r2SCAN+rVV10 predicts that tetragonal (P42/nmc) HfO2 with Nd on 6.25% of the cation sites and compensating vacancies on 1.56% of the O sites (clamped to the polar phase's (111) plane at +2% biaxial strain, in its own lowest orientation, one quasi-random Hf30Nd2O63 cell) (remark: the tetragonal cell is distorted, and is tetragonal only on average) has a mean Born effective charge of Nd of 4.12 e, a mean Born effective charge of Hf of 5.18 e and a mean Born effective charge of O of -2.60 e.